Simulation summary

r²SCAN predicts that Si on Ru's site in Ru2Si in Pnma (the 4c Ru site whose nearest neighbor is Si at 2.45 Å) has an Ω_rel (supercell size: 192 sites) of -0.3 Å3, a separation between the defect atom and its nearest Ru neighbour of 2.50 Å, a Si defect-atom offset from the site center, Δr of 0.23 Å and a Q_Bader(Si), defect atom of 0.50 e.